DFT results

Formula & Symmetry & Method & Result \\
\hline
Mg$_2$Co$_3$Fe$_3$C$_2$ & P$\bar{4}$m2, no. 115 & MACE-MPA-0 (machine-learned potential) & elastic stiffness c44 71.31 GPa; polycrystalline Poisson's ratio ν (Hill average) 0.287; v$_L$ (polycrystal) 6.633 km/s; transverse sound velocity v$_t$ of the polycrystalline aggregate 3.625 km/s; Debye temperature Θ$_D$ from the average sound velocity 540.5 K \\
KYS$_2$ & R$\bar{3}$m, no. 166 & PET-MAD-S 1.6 (machine-learned potential) & elastic stiffness c44 29.39 GPa; polycrystalline Poisson's ratio ν (Hill average) 0.223; v$_L$ (polycrystal) 5.350 km/s; transverse sound velocity v$_t$ of the polycrystalline aggregate 3.193 km/s; Debye temperature Θ$_D$ from the average sound velocity 355.6 K \\
CuAu-ordered In$_{0.5}$Ga$_{0.5}$P & - & MACE-MPA-0 (machine-learned potential) & elastic stiffness c44 45.60 GPa; polycrystalline Poisson's ratio ν (Hill average) 0.291; Vickers hardness (empirical model) 5.469 GPa; v$_L$ (polycrystal) 5.341 km/s; transverse sound velocity v$_t$ of the polycrystalline aggregate 2.901 km/s; Debye temperature Θ$_D$ from the average sound velocity 335.1 K \\
Al$_6$PAs$_5$ & P3m1, no. 156 & PET-OMat-S (machine-learned potential) & elastic stiffness c44 36.26 GPa; polycrystalline Poisson's ratio ν (Hill average) 0.254; Vickers hardness (empirical model) 6.175 GPa; v$_L$ (polycrystal) 6.040 km/s; transverse sound velocity v$_t$ of the polycrystalline aggregate 3.467 km/s; Debye temperature Θ$_D$ from the average sound velocity 402.7 K \\